Calculated properties

We ran GGA-PBE on Ru2PtNi (110) in No. 99 (3.8 Å thick) and found that its surface energy γ is 2.40 J/m2.
We ran r²SCAN on Cu3Au-type MnPt3 (111) (6.8 Å thick) (remark: doubtful: it includes the strain energy of another functional's geometry) and found that its surface energy γ is 1.81 J/m2.